Calculated properties

Within DFT (r2SCAN), interstitial O near the interface of orthorhombic Hf0.5Zr0.5O2(100) on amorphous SiO2 (0.4 Å into the orthorhombic Hf0.5Zr0.5O2 from interface 2, bonded to 1 Hf + 1 Si + 1 Zr at charge +2, bonded to 1 Hf + 1 Si + 1 Zr at charge -2) (remark: one site in one model; a metastable level in HSE06; the defect moves or rebonds away from this site; the same calculation in HSE06 missed its lab check) is found to have an E(0/-1) − E_v, orthorhombic Hf0.5Zr0.5O2 of 2.37 eV and an E(-1/-2) − E_v, orthorhombic Hf0.5Zr0.5O2 of 0.88 eV.